{"formula": "TiO2 (titanium(IV) oxide)", "case": "slab cut parallel to the (110) plane, thickness ≈ 13 Å, S substituted for the outermost O", "xc": "DFT-LDA", "work function Φ [eV]": 6.0}
{"formula": "GeSi4C", "sg": "P3m1", "case": "(11-20) surface, 5.5 Å film", "xc": "DFT (PBE)", "work function Φ [eV]": 4.8}
{"formula": "HfN (hafnium(III) nitride)", "sg": "P63/mmc, No. 194", "case": "(10-10) surface plane, 10.9 Å slab", "xc": "DFT (PBE)", "work function Φ [eV]": 3.8, "measured": "HfN (Fm-3m): work function = 3.7 eV"}
{"formula": "TlBi2", "sg": "P6/mmm", "case": "(11-20) surface, 11.5 Å film", "xc": "r2SCAN meta-GGA", "work function Φ [eV]": 3.8}
{"formula": "NbSSe", "sg": "P-3m1, No. 164", "case": "atomically thin sheet, 2 ML", "xc": "DFT-LDA", "work function Φ [eV]": 5.9}
{"formula": "PbMg (100) surface", "sg": "Pmma, No. 51", "case": "13.3 Å slab", "xc": "r2SCAN meta-GGA", "work function Φ [eV]": 3.8}
{"formula": "fluorite-type nickel disilicide (110) surface", "case": "3.8 Å slab", "xc": "DFT (PBEsol)", "work function Φ [eV]": 4.6, "measured": "NiSi2 (Fm-3m): work function = 5.03 eV"}
{"formula": "C40 NbSi2", "sg": "P6422", "case": "(0001) surface, 4.4 Å film", "xc": "DFT (PBEsol)", "work function Φ [eV]": 4.4, "measured": "NbSi2 (P6222): work function = 4.2 eV"}
{"formula": "Ca2Au2Pb", "sg": "P4/mbm", "case": "(100) surface, 11.7 Å film", "xc": "PBEsol+D3(BJ)", "work function Φ [eV]": 2.9}
{"formula": "Zn4AgNi3 (010) surface", "sg": "Cmmm, No. 65", "case": "6.0 Å slab", "xc": "DFT (PBE)", "work function Φ [eV]": 4.5}
{"formula": "Sn2HfS5Se", "case": "P substitutional on S (site 3 of 5) in a sheet, 10% P substitution", "xc": "HSE06 hybrid DFT", "remark": "doubtful: the k-mesh, or the interpolation on it, may be too coarse", "work function Φ [eV]": 6.7}
{"formula": "WMoSi4 (100) surface", "sg": "Cmmm, No. 65", "case": "4.5 Å slab", "xc": "DFT-LDA", "work function Φ [eV]": 4.5}
{"formula": "Pt2Si (diplatinum silicide)", "sg": "I4/mmm, No. 139", "case": "(100) surface plane, 9.8 Å slab", "xc": "DFT (PBE)", "work function Φ [eV]": 5.3, "measured": "Pt2Si (I4/mmm): work function = 5.6 eV"}
{"formula": "CuSe (cupric selenide)", "sg": "Pmmn, No. 59", "case": "atomically thin sheet, 3 ML", "xc": "PBE+D3(BJ)", "work function Φ [eV]": 4.9}
{"formula": "Al9NbTa2 (100) surface", "sg": "C2/m, No. 12", "case": "6.8 Å slab", "xc": "DFT-LDA", "work function Φ [eV]": 4.6}
{"formula": "Ni4GeSi (100) surface", "sg": "Pmn21, No. 31", "case": "3.7 Å slab", "xc": "DFT-LDA", "work function Φ [eV]": 4.8}
{"formula": "β-molybdenum monoboride (001) surface", "case": "7.7 Å slab", "xc": "r2SCAN meta-GGA", "work function Φ [eV]": 4.2}
{"formula": "InCuNa2P2", "case": "slab cut parallel to the (001) plane, thickness ≈ 7 Å, Hg substituted for the outermost Na", "xc": "DFT-LDA", "work function Φ [eV]": 5.3}
{"formula": "VNbO4", "sg": "P-421m", "case": "(100) surface, 7.0 Å film", "xc": "DFT (PBEsol)", "work function Φ [eV]": 5.2}
{"formula": "VMnO4", "case": "slab cut parallel to the (100) plane, ~10 Å thick ({110} of the parent tetragonal lattice), outermost O replaced by Se", "xc": "DFT (PBE)", "work function Φ [eV]": 5.4}
{"formula": "C49 titanium disilicide (001) surface", "case": "5.3 Å slab", "xc": "rSCAN", "work function Φ [eV]": 4.6, "measured": "TiSi2 (Fddd): work function = 3.95 eV"}
{"formula": "Ni2TlSe2", "sg": "I4/mmm", "case": "(101) surface, 11.0 Å film", "xc": "r2SCAN+rVV10", "work function Φ [eV]": 5.0}
{"formula": "Co (cobalt metal)", "case": "slab cut parallel to the (0001) plane, thickness ≈ 10 Å, Cu substituted for the outermost Co", "xc": "DFT (PBE)", "work function Φ [eV]": 5.0}
{"formula": "AgCa2Ge (010) surface", "sg": "Amm2, No. 38", "case": "7.7 Å slab", "xc": "DFT (PBEsol)", "work function Φ [eV]": 3.0}